Calculated properties

Formula & System & Method & Remark & Result \\
\hline
a-Ga-Zn-O (cation ratio Ga:Zn = 5:1) & Ga atom (bonded to 5 O; 3.15 Å from the defect) at interstitial H (charge -1; as H on metal; nearest metals Ga at 1.6 Å, Ga at 1.7 Å, Ga at 2.8 Å, Ga at 3.0 Å and Ga at 3.1 Å) & HSE06 on r²SCAN geometries & such values missed their lab check; a learned potential made the glass; usually not the lowest form at this charge; the sign means little, as η is near 1 & quadrupole coupling C_Q of ⁷¹Ga 16.5 MHz \\
amorphous In-Ga oxide (In:Ga = 1:5) & Ga atom (bonded to 5 O; 2.48 Å from the defect) at interstitial H (charge -1; as a hydroxyl; nearest metals Ga at 2.5 Å, Ga at 2.5 Å, Ga at 2.6 Å, Ga at 2.6 Å and Ga at 2.9 Å) & r²SCAN & such values missed their lab check; a learned potential made the glass; metals trap two of the electrons, and in HSE06 such forms are almost never as stable as charge +1; includes a lasting rearrangement of the glass & quadrupole coupling C_Q of ⁷¹Ga -21.4 MHz; field-gradient asymmetry η 0.74 \\
amorphous In-Ga-Zn oxide (In:Ga:Zn = 1:4:1) & Ga atom (bonded to 5 O; 3.52 Å from the defect) at an O vacancy (charge 0; the missing O was bonded to 1 In, 2 Ga and 1 Zn; nearest metals Ga at 1.5 Å, Zn at 1.8 Å, In at 2.3 Å, Ga at 2.8 Å and Zn at 3.1 Å) & r²SCAN & such values missed their lab check; a learned potential made the glass & quadrupole coupling C_Q of ⁷¹Ga 12.1 MHz; field-gradient asymmetry η 0.27 \\
a-InGaZnO (In:Ga:Zn = 2:3:1) & Ga atom (bonded to 5 O; 2.50 Å from the defect) at interstitial H (charge +1; as a hydroxyl; nearest metals Ga at 2.4 Å, Ga at 2.5 Å, Ga at 2.6 Å, In at 2.8 Å and Zn at 2.8 Å) & LAK on r²SCAN geometries & such values missed their lab check; a learned potential made the glass & quadrupole coupling C_Q of ⁷¹Ga 21.3 MHz \\
a-InGaZnO (In:Ga:Zn = 1:3:6) & Ga atom (bonded to 4 O at 1.81 to 1.87 Å), quenched sample no. 6, free of defects & LAK on r²SCAN geometries & such values missed their lab check; a learned potential made the glass & quadrupole coupling C_Q of ⁷¹Ga 24.2 MHz \\
amorphous In-Ga-Zn oxide (In:Ga:Zn = 1:2:1) & Ga atom (bonded to 6 O; to 5 O without the defect; 3.85 Å from the defect) at interstitial H (charge -1; as H on metal; nearest metals Ga at 1.6 Å, Zn at 2.1 Å, In at 2.8 Å, Zn at 3.0 Å and Zn at 3.2 Å) & HSE06 on r²SCAN geometries & such values missed their lab check; a learned potential made the glass; usually not the lowest form at this charge & quadrupole coupling C_Q of ⁷¹Ga -12.5 MHz \\
a-Ga-Zn-O (cation ratio Ga:Zn = 2:1) & Ga atom (with a share of the trapped electrons; neighbours O at 1.88, 1.92 and 2.06 Å; nearest metal Zn at 2.41 Å; 2.23 Å from the defect) at an O vacancy (charge 0; the missing O was bonded to 2 Ga and 2 Zn; nearest metals Zn at 2.1 Å, Ga at 2.2 Å, Ga at 2.2 Å, Zn at 2.3 Å and Ga at 3.5 Å) & r²SCAN & such values missed their lab check; a learned potential made the glass & quadrupole coupling C_Q of ⁷¹Ga 30.6 MHz; field-gradient asymmetry η 0.82 \\
low-density amorphous InGaZnO$_{4}$ (5.53 g/cm³) & Ga atom (bonded to 5 O; 2.34 Å from the defect) at interstitial H (charge +1; as a hydroxyl; nearest metals Ga at 2.3 Å, Zn at 2.4 Å, Zn at 2.5 Å, Zn at 2.5 Å and Ga at 2.9 Å) & r²SCAN & such values missed their lab check; a learned potential made the glass & quadrupole coupling C_Q of ⁷¹Ga 14.6 MHz; field-gradient asymmetry η 0.28 \\
Ga$_{2}$O$_{3}$ (amorphous) & Ga atom (bonded to 4 O at 1.80 to 1.95 Å), quenched sample no. 8, free of defects & LAK on r²SCAN geometries & such values missed their lab check; a learned potential made the glass & quadrupole coupling C_Q of ⁷¹Ga 24.6 MHz \\
amorphous In-Ga-Zn oxide (In:Ga:Zn = 1:3:2) & Ga atom (bonded to 5 O; 3.72 Å from the defect) at an O vacancy (charge 0; the missing O was bonded to 2 Ga and 2 Zn; nearest metals Zn at 1.5 Å, Ga at 1.5 Å, Zn at 2.3 Å, Ga at 2.3 Å and Ga at 3.5 Å) & LAK on r²SCAN geometries & such values missed their lab check; a learned potential made the glass & quadrupole coupling C_Q of ⁷¹Ga -16.7 MHz \\
amorphous In-Ga-Zn oxide (In:Ga:Zn = 3:1:1) & Ga atom (bonded to 5 O at 1.88 to 2.06 Å), defect-free, quenched sample 5 & LAK on r²SCAN geometries & such values missed their lab check; a learned potential made the glass & quadrupole coupling C_Q of ⁷¹Ga -12.5 MHz \\
a-InGaZnO (In:Ga:Zn = 3:2:1) & Ga atom (neighbours O at 1.83, 1.86 and 1.91 Å; H at 1.60 Å; nearest metal In at 2.94 Å; 1.6 Å from the defect) at an O vacancy with one H 2.0 Å away (charge -1; as H on metal; the missing O was bonded to 3 In and 1 Ga; the metals nearest to the vacant site are Ga at 1.8 Å, In at 1.8 Å, In at 2.2 Å, In at 2.4 Å and Ga at 3.8 Å) & HSE06 on r²SCAN geometries & such values missed their lab check; a learned potential made the glass; it may ionize in a larger cell; metals trap two of the electrons, and in HSE06 such forms are almost never as stable as charge +1 & quadrupole coupling C_Q of ⁷¹Ga -20.5 MHz; field-gradient asymmetry η 0.72 \\
a-Ga-Zn-O (cation ratio Ga:Zn = 1:1) & Ga atom (bonded to 4 O at 1.80 to 1.92 Å), quenched sample no. 6, free of defects & LAK on r²SCAN geometries & such values missed their lab check; a learned potential made the glass & quadrupole coupling C_Q of ⁷¹Ga -14.2 MHz \\
a-Ga-Zn-O (cation ratio Ga:Zn = 1:2) & Ga atom (bonded to 4 O at 1.80 to 1.88 Å) (the 2nd highest in coupling of 3 such), quenched sample no. 4, free of defects & LAK on r²SCAN geometries & such values missed their lab check; a learned potential made the glass & quadrupole coupling C_Q of ⁷¹Ga 14.5 MHz \\
a-In-Ga-O (cation ratio In:Ga = 1:2) & Ga atom (bonded to 4 O at 1.81 to 1.92 Å) (the higher in coupling of 2 such), quenched sample no. 6, free of defects & r²SCAN with semicore states & such values missed their lab check; a learned potential made the glass & quadrupole coupling C_Q of ⁷¹Ga 21.6 MHz \\
amorphous In-Ga oxide (In:Ga = 2:1) & Ga atom (bonded to 4 O; 3.05 Å from the defect) at interstitial H (charge -1; as H on metal; nearest metals In at 1.9 Å, In at 2.3 Å, Ga at 3.0 Å, Ga at 3.1 Å and In at 3.2 Å) & LAK on r²SCAN geometries & such values missed their lab check; a learned potential made the glass; usually not the lowest form at this charge & quadrupole coupling C_Q of ⁷¹Ga -14.0 MHz \\
a-InGaZnO (In:Ga:Zn = 1:1:2) & Ga atom (neighbours O at 1.82, 1.85 and 1.87 Å; H at 1.65 Å; nearest metal Ga at 3.00 Å; 1.65 Å from the defect) at an O vacancy holding two H (charge +2; as one H on metal and a hydroxyl; the missing O was bonded to 1 Ga and 2 Zn; nearest metals Ga at 1.9 Å, Zn at 2.0 Å, Zn at 2.5 Å, Ga at 3.3 Å and Zn at 3.4 Å) & LAK on r²SCAN geometries & such values missed their lab check; a learned potential made the glass & quadrupole coupling C_Q of ⁷¹Ga -9.3 MHz; field-gradient asymmetry η 0.38 \\
a-In-Ga-O (cation ratio In:Ga = 1:1) & Ga atom (bonded to 4 O; 3.98 Å from the defect) (the higher in coupling of 2 such) at an O vacancy (charge 0; the missing O was bonded to 1 In and 2 Ga; nearest metals Ga at 1.5 Å, Ga at 1.7 Å, In at 2.3 Å, In at 3.5 Å and In at 3.6 Å) & r²SCAN & such values missed their lab check; a learned potential made the glass & quadrupole coupling C_Q of ⁷¹Ga 21.4 MHz; field-gradient asymmetry η 0.53 \\
amorphous In-Ga oxide (In:Ga = 3:1) & Ga atom (bonded to 4 O; 3.77 Å from the defect) at an O vacancy holding one H (charge +1; as H on metal; the missing O was bonded to 4 In; nearest metals In at 2.0 Å, In at 2.2 Å, In at 2.4 Å, In at 2.6 Å and In at 3.3 Å) & HSE06 on r²SCAN geometries & such values missed their lab check; a learned potential made the glass & quadrupole coupling C_Q of ⁷¹Ga -28.3 MHz \\
a-InGaZnO (In:Ga:Zn = 2:1:3) & Ga atom (with a share of the trapped electrons; neighbours O at 1.83, 1.94 and 1.98 Å; nearest metal In at 2.70 Å; 3.02 Å from the defect) at an O vacancy holding one H (charge -1; as H on metal; the missing O was bonded to 2 In, 1 Ga and 1 Zn; nearest metals In at 2.0 Å, In at 2.2 Å, Zn at 2.5 Å, Ga at 3.0 Å and Zn at 3.1 Å) & LAK on r²SCAN geometries & such values missed their lab check; a learned potential made the glass; metals trap two of the electrons, and in HSE06 such forms are almost never as stable as charge +1 & quadrupole coupling C_Q of ⁷¹Ga 26.6 MHz; field-gradient asymmetry η 0.76 \\